Compound & Symmetry & System & Method & Remark & Result & experimental value \\
\hline
La8P4Se2S & C2/m, monoclinic & [010] axis strained by -2.4%, remaining dimensions unchanged & DFT (r2SCAN) & - & avg. NN distance r_NN 2.937 Å; minimum first-shell coordination distance d_min of La 2.927 Å; longest La–neighbour distance in the first coordination sphere 3.040 Å & - \\
KNiRhCl6 & P312, trigonal & - & DFT (LDA) & - & magnetic moment per atom 0.22 μ_B/atom & - \\
K2ZrTaO6 & Fm-3m & +1.5% biaxial strain in the (001) plane & DFT (LDA) & - & V/N 13.5 Å³/atom & - \\
TlPrS2 & R-3m, rhombohedral & - & PBEsol+SOC & doubtful: the cells may be in different spin or electronic states, so their differences needn't come from the stated change & density of states within about 0.2 eV of the Fermi energy 1.749 states/eV per atom & - \\
Mn3PtNi2 & Pmma, orthorhombic & - & HSEsol & - & calculated energy gap 0.00 eV & - \\
LiTaPtZn & F-43m & - & DFT-PBEsol & without LO-TO splitting & highest phonon wavenumber at q = 0 (without LO–TO splitting) 423 cm^-1 & - \\
Nb2Sn3Se10 & C2/m, monoclinic & lattice fixed to that of Nb2Sn3S10 & mBEEF & - & density of states within about 0.4 eV of the Fermi energy 0.300 states/eV per atom & - \\
PuB12 & Fm-3m, cubic & uniaxial [001] strain of +3% & DFT-PBEsol & - & density of states within about 0.4 eV of the Fermi energy 0.269 states/eV per atom; spin polarisation of the electronic states near the Fermi level 34.32 %; highest spin moment of any atom 4.025 Bohr magnetons; energy relative to the unstrained structure 9.205 meV atom⁻¹; uniaxial stress (tension positive) 12.24 GPa & - \\
ZrTi2Se6 & C2/m, monoclinic & (001) biaxial strain, ε = +2% & r2SCAN+D3(BJ) & - & unit-cell parameter a 16.55 Å; b-axis lattice constant 3.704 Å; c lattice constant 7.442 Å; ρ 5.027 g/cc; avg. NN distance r_NN 2.567 Å; minimum first-shell coordination distance d_min of Se 2.526 Å & - \\
In3Al2P2Sb3 & R3m, rhombohedral & uniaxial [1-100] strain of +1.2% & DFT-PBEsol & - & V/N 28.8 Å³/atom & - \\
Pt5InGe & P4/mmm & - & HISS & - & calculated energy gap 0.00 eV & - \\
ScTiHfN & P-3m1, trigonal & - & DFT (LDA) & doubtful: it includes the strain energy of another functional's geometry & enthalpy of formation -1.10 eV per atom & - \\
Fe2ZnSi & P4/mmm & +4.5% uniaxial strain along [001] & PBEsol+DMFT & - & calculated energy gap 0.00 eV & - \\
Cu2As2O7 & C2/m & - & DFT (r2SCAN) & - & unit-cell parameter a 7.175 Å; b-axis lattice constant 8.254 Å; c lattice constant 4.907 Å; ρ 4.760 g/cc; avg. NN distance r_NN 1.729 Å; β (conventional cell) 111.0 ° & Cu2As2O7 (monoclinic): density = 4.67 g/cm³ \\
Sr4Cd5La & P4/mmm, tetragonal & - & MACE-MPA-0 (machine-learned potential) & - & incompressibility 27 GPa & - \\
Ne & P6_3/mmc, hexagonal & at 8 GPa & r2SCAN+D3(BJ) & - & V/N 11.3 Å³/atom & - \\
SeO2Cl2 & Fdd2 & at 2 GPa & r2SCAN+D3(BJ) & - & conduction-band effective mass 0.67 m0 & - \\
In4C2SSe & I-4, tetragonal & - & PET-OMat-S+D3(BJ) (machine-learned potential) & - & Hill shear modulus 35.56 GPa; Hill Young's modulus E_H 92.38 GPa; c11 110.4 GPa; c12 60.68 GPa; c13 61.23 GPa; c33 101.9 GPa & - \\
In5Ga3Se7S & P3m1, trigonal & (0001) in-plane biaxial strain of +2.4%, no out-of-plane cell relaxation & rev-vdW-DF2 & - & energy relative to the unstrained structure 8.097 meV atom⁻¹; average in-plane normal stress (+ tensile, − compressive) 1.925 GPa & - \\
Zr3VCN3 & P4/mmm & - & DFT-PBEsol & not the ground state & c13 106.5 GPa; c33 615.9 GPa; c44 148.2 GPa; highest spin moment of any atom 0.934 Bohr magnetons; Poisson's ratio (Voigt–Reuss–Hill average) 0.228; polycrystalline longitudinal sound velocity 8.376 km/s & - \\
PdCrSe4 & P2/m, monoclinic & - & DFT (r2SCAN) & - & calculated energy gap 0.00 eV & - \\
BaCaPCl & R3m, rhombohedral & - & hybrid DFT (HSE06) & - & calculated energy gap 2.09 eV & - \\
CsRbAgAs & P2_1/m, monoclinic & lattice fixed to that of CsRbAgSb & DFT-PBEsol & - & conduction-band effective mass 0.23 m0 & - \\
LaLuSb2 & P4/mmm & - & PET-OMat-S (machine-learned potential) & - & incompressibility 55 GPa & - \\
Cd3PbSe4 & Pm-3m, cubic & - & DFT-PBEsol & - & calculated energy gap 0.00 eV & - \\
Mg2Pb2SSe3 & P3m1, trigonal & - & hybrid DFT (HSE06) & - & V/N 31.2 Å³/atom & - \\
W4Ru3Ir & Fmm2, orthorhombic & - & DFT (r2SCAN) & - & enthalpy of formation 0.00 eV per atom & - \\
Fe6TlGe & P4/mmm, tetragonal & - & DFT (LDA) & - & density of states within about 0.2 eV of the Fermi energy 0.710 states/eV per atom; spin polarisation of the electronic states near the Fermi level -67.37 %; highest spin moment of any atom 2.390 Bohr magnetons & - \\
Mn2FeNi3 & P4/mmm, tetragonal & - & hybrid DFT (HSE06) & doubtful: it includes the strain energy of another functional's geometry & enthalpy of formation 0.07 eV per atom & - \\
Fe2MnPd & Fm-3m, cubic & at 20 GPa & hybrid DFT (HSE06) & - & density of states within about 0.2 eV of the Fermi energy 0.410 states/eV per atom; spin polarisation of the electronic states near the Fermi level -52.99 %; highest spin moment of any atom 3.413 Bohr magnetons & - \\
Co4NiVS8 & R3m, rhombohedral & - & hybrid DFT (HSE06) & doubtful & calculated energy gap 0.65 eV & - \\
Nb5W4 & I4/mmm, tetragonal & - & BLYP & - & calculated energy gap 0.00 eV & - \\